Simulation summary

| Formula | System | Method | Remark | 0/-1 CTL referenced to the VBM of amorphous InGaZnO4 [eV] |
|---|---|---|---|---|
| substitutional copper (Cu_Ga) near the interface in an amorphous SiO2-on-InGaZnO4 stack, both layers amorphous | a-InGaZnO4 side of interface 1, d = 2.8 Å | r2SCAN | one site in one model; a metastable level in HSE06; the glass itself may hold the carrier; includes a wider rearrangement of the stack | 0.61 |